Calculated properties

crystal; system; functional; Rh-C distance (breaking bond) [Å]; Rh-C Mayer bond order (breaking bond); H-O distance (breaking bond) [Å]; H-O Mayer bond order (breaking bond); Rh-O distance (forming bond) [Å]; Rh-O Mayer bond order (forming bond)
the transition state of the gas-phase protolysis RhCp(CO)2 + CH3CH2OH → Rh(CH3CH2O)(CO)2 + CpH; singlet path; ωB97X-D3(BJ); 2.38; 0.62; 1.40; 0.24; 2.03; 0.47